Crystal; Space group; System; Functional; Result
SiS2; P3221; at 3 GPa; PBEsol; static dielectric constant ε_0 9.8
VPt; P4/mmm; biaxial ε_∥ = +4.5%, (100) plane; SCAN; theoretical VBM–CBM gap 0.00 eV
ZnLuNO; Pmma; -; r2SCAN; mean atomic volume 13.4 Å3/atom
BaSrMo2O8; Pm; biaxial ε_∥ = -0.8%, (100) plane; r2SCAN; mean atomic volume 16.3 Å3/atom